Simulation summary

Re at an Ta site in a-Ru37Ta37N26, averaged over sites; PBEsol on r²SCAN geometries (remark: not checked against measurements; a learned potential made the glass; only 2 sites gave a value; sites were chosen for an easy hop of the host's atom); barrier to hop into a neighbouring Ta vacancy: 1.47 eV